Calculated properties

formula; space group; functional; saturation magnetic polarisation J_s [T]; spin polarisation at the Fermi level [%]
orthorhombic MnRu5V6; Immm; DFT-r2SCAN; 0.27; 51